Simulation summary

Al3S4 (space group Fd-3m, no. 227) by PBEsol => density of states N(E) averaged over approximately EF ± 0.4 eV 0.240 states/eV per atom, E − E(C2/m) -16.16 meV per atom
CaPt2GaPb (space group P4/nmm, no. 129) by N12-SX => calculated band gap 0.00 eV
Li2Ba2BiSb (space group Imma, no. 74) by HSE06 => calculated band gap 0.71 eV
Ba2IrO4 (space group I4/mmm, no. 139), +2% biaxial strain in the (001) plane, other dimensions held by PET-OMat-S (machine-learned potential) => E_strain 9.634 meV per atom, direction-averaged in-plane stress σip (positive for tension) 4.495 GPa